r2SCAN+rVV10//rev-vdW-DF2 gives CH₂N(CH₂)CHCH on Ni-terminated δ-Ni₂Si(100), indexed with b < a < c (remark: the same calculation in rev-vdW-DF2 missed its lab check) a formation energy (against CH4(g), NH3(g) and H2(g)) of 5.11 eV. rev-vdW-DF2 predicts that CH₃C(CH₂)CC(CH₂)CH₃ on Ru(101̄1) (remark: this method missed its lab check) has a formation energy (against CH4(g) and H2(g)) of 3.96 eV. DFT-r2SCAN predicts that fluorine substituting for oxygen in amorphous indium gallium oxide with In:Ga = 1:1 (in place of an O atom that was bonded to Ga at 1.84 and 1.85 Å and In at 2.18 Å, Fermi level at the bottom of the conduction band, with 1/2 F₂ and 1/2 O₂ as references) (remark: a learned potential made the glass; not checked against measurements; one site in one model) has a formation energy (charge +1) of -0.48 eV. rev-vdW-DF2 predicts that CH₃CCHC(CH₂)O(ads) on CoSi(100) with Co/Si termination (remark: this method missed its lab check) has a formation energy (against CH4(g), H2O(g) and H2(g)) of 4.42 eV.